r2SCAN meta-GGA predicts that Ta9Ni2Se6 in P-62m has a R at λ = 450 nm of 41 %, a R at λ = 550 nm of 43 %, a R at λ = 633 nm of 43 % and a R at λ = 650 nm of 45 %.

r2SCAN meta-GGA gives Sc2YCaSe4 in P2/m a R at λ = 450 nm of 7 %, a R at λ = 550 nm of 20 %, a R at λ = 633 nm of 45 % and a R at λ = 650 nm of 49 %.

r2SCAN meta-GGA gives Zn15Au2Zr2 in R-3m a R at λ = 450 nm of 51 %, a R at λ = 550 nm of 49 %, a R at λ = 633 nm of 52 % and a R at λ = 650 nm of 54 %.

r2SCAN meta-GGA gives GaTa4C2 in Cmcm a R at λ = 450 nm of 48 %, a R at λ = 550 nm of 53 %, a R at λ = 633 nm of 55 % and a R at λ = 650 nm of 55 %.

r2SCAN meta-GGA gives MgSc3O in Pmmm a R at λ = 450 nm of 45 %, a R at λ = 550 nm of 58 %, a R at λ = 633 nm of 59 % and a R at λ = 650 nm of 59 %.

r2SCAN meta-GGA predicts that Ga3RuY2 in R-3m has a R at λ = 450 nm of 46 %, a R at λ = 550 nm of 49 %, a R at λ = 633 nm of 52 % and a R at λ = 650 nm of 52 %.

r2SCAN meta-GGA predicts that MoVB in Pnma has a R at λ = 450 nm of 51 %, a R at λ = 550 nm of 55 %, a R at λ = 633 nm of 57 % and a R at λ = 650 nm of 57 %.

r2SCAN+rVV10 predicts that ZrLa2CaAs4 in P2/m has a R at λ = 450 nm of 36 %, a R at λ = 550 nm of 36 %, a R at λ = 633 nm of 39 % and a R at λ = 650 nm of 39 %.

r2SCAN meta-GGA predicts that Al2GaRhSc3Si2 in Amm2 has a R at λ = 450 nm of 52 %, a R at λ = 550 nm of 46 %, a R at λ = 633 nm of 50 % and a R at λ = 650 nm of 50 %.

r2SCAN meta-GGA gives Zn4Ca2GeSi3 in P-4m2 a R at λ = 450 nm of 56 %, a R at λ = 550 nm of 49 %, a R at λ = 633 nm of 46 % and a R at λ = 650 nm of 46 %.

r2SCAN meta-GGA gives Mn4TaMg in F-43m a R at λ = 450 nm of 56 %, a R at λ = 550 nm of 62 %, a R at λ = 633 nm of 64 % and a R at λ = 650 nm of 64 %.

r2SCAN meta-GGA predicts that NiZn8 in I4/mmm has a R at λ = 450 nm of 64 %, a R at λ = 550 nm of 71 %, a R at λ = 633 nm of 74 % and a R at λ = 650 nm of 76 %.

r2SCAN meta-GGA gives Ti4Rh2S9 in P-3c1 a R at λ = 450 nm of 35 %, a R at λ = 550 nm of 37 %, a R at λ = 633 nm of 43 % and a R at λ = 650 nm of 45 %.

r2SCAN meta-GGA predicts that Sn2AsP in R-3m has a R at λ = 450 nm of 71 %, a R at λ = 550 nm of 73 %, a R at λ = 633 nm of 67 % and a R at λ = 650 nm of 66 %.

r2SCAN+rVV10 predicts that AgSrTe2Se4 in I-42m has a R at λ = 450 nm of 42 %, a R at λ = 550 nm of 49 %, a R at λ = 633 nm of 52 % and a R at λ = 650 nm of 52 %.

r2SCAN meta-GGA predicts that Fe6Zn2C in P4/mmm has a R at λ = 450 nm of 49 %, a R at λ = 550 nm of 52 %, a R at λ = 633 nm of 60 % and a R at λ = 650 nm of 61 %.

r2SCAN meta-GGA predicts that Sn3YBa4O12 in Im-3m has a R at λ = 450 nm of 11 %, a R at λ = 550 nm of 9 %, a R at λ = 633 nm of 8 % and a R at λ = 650 nm of 8 %.

r2SCAN meta-GGA predicts that GaPdRhNi in F-43m has a R at λ = 450 nm of 55 %, a R at λ = 550 nm of 60 %, a R at λ = 633 nm of 56 % and a R at λ = 650 nm of 56 %.

r2SCAN meta-GGA predicts that InZnRh2 in P4/mmm has a R at λ = 450 nm of 50 %, a R at λ = 550 nm of 53 %, a R at λ = 633 nm of 54 % and a R at λ = 650 nm of 53 %.

r2SCAN meta-GGA gives GaNiCo2Sc4 in R-3m a R at λ = 450 nm of 42 %, a R at λ = 550 nm of 46 %, a R at λ = 633 nm of 45 % and a R at λ = 650 nm of 44 %.

r2SCAN meta-GGA gives IrV11 in Immm a R at λ = 450 nm of 54 %, a R at λ = 550 nm of 57 %, a R at λ = 633 nm of 58 % and a R at λ = 650 nm of 58 %.

r2SCAN meta-GGA predicts that Mg3In4Sn4 in C2/m has a R at λ = 450 nm of 82 %, a R at λ = 550 nm of 80 %, a R at λ = 633 nm of 79 % and a R at λ = 650 nm of 80 %.

r2SCAN meta-GGA gives CdRhZr4 in P4/mmm a R at λ = 450 nm of 56 %, a R at λ = 550 nm of 58 %, a R at λ = 633 nm of 58 % and a R at λ = 650 nm of 58 %.

r2SCAN meta-GGA predicts that YMg2Sn3 in Cmmm has a R at λ = 450 nm of 63 %, a R at λ = 550 nm of 61 %, a R at λ = 633 nm of 66 % and a R at λ = 650 nm of 67 %.

r2SCAN meta-GGA predicts that CaLaAuSn in F-43m has a R at λ = 450 nm of 60 %, a R at λ = 550 nm of 58 %, a R at λ = 633 nm of 49 % and a R at λ = 650 nm of 48 %.

r2SCAN meta-GGA gives SnAg3Y2Se6 in C2/m a R at λ = 450 nm of 33 %, a R at λ = 550 nm of 29 %, a R at λ = 633 nm of 28 % and a R at λ = 650 nm of 27 %.

r2SCAN meta-GGA gives CuNi3Sr2As4 in P-4m2 a R at λ = 450 nm of 25 %, a R at λ = 550 nm of 32 %, a R at λ = 633 nm of 55 % and a R at λ = 650 nm of 58 %.

r2SCAN meta-GGA predicts that ZnPd8Sr3 in R3m has a R at λ = 450 nm of 51 %, a R at λ = 550 nm of 53 %, a R at λ = 633 nm of 59 % and a R at λ = 650 nm of 60 %.

r2SCAN meta-GGA predicts that MoTa6 in R-3m has a R at λ = 450 nm of 48 %, a R at λ = 550 nm of 46 %, a R at λ = 633 nm of 47 % and a R at λ = 650 nm of 48 %.

r2SCAN meta-GGA predicts that SrAg2Ge2 in I4/mmm has a R at λ = 450 nm of 43 %, a R at λ = 550 nm of 38 %, a R at λ = 633 nm of 33 % and a R at λ = 650 nm of 34 %.

r2SCAN meta-GGA gives Ru2CoMgC in P4/mmm a R at λ = 450 nm of 53 %, a R at λ = 550 nm of 53 %, a R at λ = 633 nm of 51 % and a R at λ = 650 nm of 51 %.

r2SCAN meta-GGA gives YRuRh2Ga4 in R-3m a R at λ = 450 nm of 49 %, a R at λ = 550 nm of 48 %, a R at λ = 633 nm of 53 % and a R at λ = 650 nm of 54 %.